DFT results

| formula | system | theory | remark | electron affinity [eV] |
|---|---|---|---|---|
| HfZrS4 | sheet, +1% uniaxial strain in its plane, at right angles to a shortest lattice vector | PBE+SOC | - | 5.22 |
| SnGeSe2 | nanosheet, under an in-plane biaxial strain of +4.8% | GGA-PBE | doubtful | 3.82 |
| Sn2GeCdO4 | sheet | r²SCAN | doubtful | 2.99 |
| tin sulfide (SnS) | nanosheet | r²SCAN | - | 3.09 |